DFT results

Calculations on a single Cu adatom on two layers of pseudomorphic Ru on Rh(111) with transition-state theory on RPBE with PBEsol's prefactor (remark: not checked against measurements; the added element's arrangement is assumed; only a scale, as the barrier is under 3 kT) yield a single-path hopping rate in the most favourable direction at 100 °C of 1.1e+11 s⁻¹, a single-path hopping rate in the most favourable direction at 250 °C of 2.5e+11 s⁻¹ and a single-path hopping rate in the most favourable direction at 400 °C of 4e+11 s⁻¹.

Calculations on a single Cu adatom on Co(0001) with Mn in a quarter of its top layer with transition-state theory on r2SCAN+rVV10 with RPBE's prefactor (remark: not checked against measurements; the added element's arrangement is assumed) yield a single-path hopping rate in the most favourable direction at 25 °C of 3500 s⁻¹, a single-path hopping rate in the most favourable direction at 100 °C of 200000 s⁻¹, a single-path hopping rate in the most favourable direction at 250 °C of 2e+07 s⁻¹ and a single-path hopping rate in the most favourable direction at 400 °C of 2.5e+08 s⁻¹.

Calculations on one Co atom coadsorbed with 0.25 monolayer of C on Ru(0001) with transition-state theory on RPBE with r2SCAN+rVV10's prefactor (remark: not checked against measurements; the added element's arrangement is assumed) yield a single-path hopping rate in the most favourable direction at 25 °C of 87 s⁻¹, a single-path hopping rate in the most favourable direction at 100 °C of 12000 s⁻¹, a single-path hopping rate in the most favourable direction at 250 °C of 3.4e+06 s⁻¹ and a single-path hopping rate in the most favourable direction at 400 °C of 7.9e+07 s⁻¹.

With transition-state theory on RPBE with r2SCAN+rVV10's prefactor, we obtain for a single Ru adatom on Mo(110) with W in a quarter of its top layer (remark: not checked against measurements; the added element's arrangement is assumed) a single-path hopping rate in the most favourable direction at 25 °C of 0.015 s⁻¹, a single-path hopping rate in the most favourable direction at 100 °C of 10 s⁻¹, a single-path hopping rate in the most favourable direction at 250 °C of 18000 s⁻¹ and a single-path hopping rate in the most favourable direction at 400 °C of 1.1e+06 s⁻¹.

Calculations on a single Co adatom on Pt(111) with transition-state theory on PBEsol with r2SCAN+rVV10's prefactor (remark: the same calculation in r2SCAN+rVV10 missed its lab check on barriers) yield a single-path hopping rate in the most favourable direction at 25 °C of 1.1e+08 s⁻¹, a single-path hopping rate in the most favourable direction at 100 °C of 6.7e+08 s⁻¹, a single-path hopping rate in the most favourable direction at 250 °C of 5.3e+09 s⁻¹ and a single-path hopping rate in the most favourable direction at 400 °C of 1.7e+10 s⁻¹.

With transition-state theory on PBEsol, we obtain for a Cu monomer on Pd(111) (remark: the same calculation in r2SCAN+rVV10 missed its lab check on barriers; only a scale, as the barrier is under 3 kT) a single-path hopping rate in the most favourable direction at 250 °C of 1.3e+11 s⁻¹ and a single-path hopping rate in the most favourable direction at 400 °C of 2.5e+11 s⁻¹.

Calculations on a single Ir adatom on Ir(111) at −3% biaxial strain with transition-state theory on r2SCAN+rVV10 (remark: not checked against measurements) yield a single-path hopping rate in the most favourable direction at 25 °C of 1e+07 s⁻¹, a single-path hopping rate in the most favourable direction at 100 °C of 1.2e+08 s⁻¹, a single-path hopping rate in the most favourable direction at 250 °C of 1.9e+09 s⁻¹ and a single-path hopping rate in the most favourable direction at 400 °C of 9e+09 s⁻¹.

With transition-state theory on HSE06//r2SCAN+rVV10 with r2SCAN+rVV10's prefactor, we obtain for a single Si adatom on bare AlN(10-10) (remark: the same calculation in r2SCAN+rVV10 missed its lab check on barriers; only a scale, as the barrier is under 3 kT) a single-path hopping rate in the most favourable direction at 100 °C of 3e+11 s⁻¹, a single-path hopping rate in the most favourable direction at 250 °C of 6.4e+11 s⁻¹ and a single-path hopping rate in the most favourable direction at 400 °C of 9.7e+11 s⁻¹.

Calculations on a single Au adatom on monolayer MoS2 with transition-state theory on rev-vdW-DF2 (remark: the same calculation in r2SCAN+rVV10 missed its lab check on barriers; the prefactor is assumed, and may be tenfold off; only a scale, as the barrier is under 3 kT) yield a single-path hopping rate in the most favourable direction at 25 °C of 1e+12 s⁻¹, a single-path hopping rate in the most favourable direction at 100 °C of 1.8e+12 s⁻¹, a single-path hopping rate in the most favourable direction at 250 °C of 3.8e+12 s⁻¹ and a single-path hopping rate in the most favourable direction at 400 °C of 6.2e+12 s⁻¹.

With transition-state theory on r2SCAN+rVV10, we obtain for a single Cu adatom on a 1-ML pseudomorphic Ta overlayer on W(110) (remark: not checked against measurements; the added element's arrangement is assumed) a single-path hopping rate in the most favourable direction at 25 °C of 1.5e+07 s⁻¹, a single-path hopping rate in the most favourable direction at 100 °C of 1.5e+08 s⁻¹, a single-path hopping rate in the most favourable direction at 250 °C of 1.9e+09 s⁻¹ and a single-path hopping rate in the most favourable direction at 400 °C of 7.8e+09 s⁻¹.

Calculations on an adsorbed Ni monomer on Si(100)-(2×1) with one H at each end of every surface dimer with transition-state theory on r2SCAN+rVV10 (remark: this method missed its lab check on barriers; the search for paths was incomplete; the adatom is metastable, as it's lower once it enters or rearranges the surface; it lies within the top layers, so is no ordinary adatom) yield a single-path hopping rate in the most favourable direction at 25 °C of 1e-14 s⁻¹, a single-path hopping rate in the most favourable direction at 100 °C of 2.9e-09 s⁻¹, a single-path hopping rate in the most favourable direction at 250 °C of 0.0047 s⁻¹ and a single-path hopping rate in the most favourable direction at 400 °C of 13 s⁻¹.

Calculations on a single Ta atom adsorbed on the pristine β-Mo2N(001) surface with transition-state theory on r2SCAN+rVV10 with rev-vdW-DF2's prefactor (remark: this method missed its lab check on barriers; the adatom is metastable, as it's lower once it enters or rearranges the surface; the slab's magnetism may be an artefact) yield a single-path hopping rate in the most favourable direction at 25 °C of 2.9e-05 s⁻¹, a single-path hopping rate in the most favourable direction at 100 °C of 0.073 s⁻¹, a single-path hopping rate in the most favourable direction at 250 °C of 550 s⁻¹ and a single-path hopping rate in the most favourable direction at 400 °C of 77000 s⁻¹.